First-principles data

Q: What does ωB97M(2) with measured sublimation enthalpies give for the reaction Rh(C2H4)2Cp(g) + 9 NH3(g) → Rh(s) + 9 HCN(g) + 31/2 H2(g) (remark: the same calculation in ωB97M-V missed its lab check)?
A: The 298 K reaction enthalpy is 14.95 eV.

Q: What does ωB97M-V with measured sublimation enthalpies give for the reaction Mo((CH3)3CN)2(N(CH3)2)2(g) + 4 O3(g) → Mo(s) + 12 CO(g) + 15 H2(g) + 2 N2(g) (remark: this method missed its lab check)?
A: The 298 K reaction enthalpy is -19.79 eV.